Calculated properties

compound	symmetry	method	computed lowest direct band-gap energy E_dir [eV]
Rb2S3	Cmc21	HSE06	2.427